First-principles data

Within r2SCAN+rVV10 on rescaled r2SCAN geometries, H at a vacancy trap on the Hf sublattice of hexagonal hafnium diboride (HfB2) [P6/mmm, #191] (nearest neighbors of H: 1 B) (remark: not checked against measurements) is found to have a binding energy Eb between the vacancy and the H interstitial (zero-point vibrations omitted, positive if binding is favourable) of 1.25 eV and a zero-point-corrected vacancy binding energy E_bind of interstitial H (ZPE from r2SCAN, positive when binding is favorable) of 1.29 eV.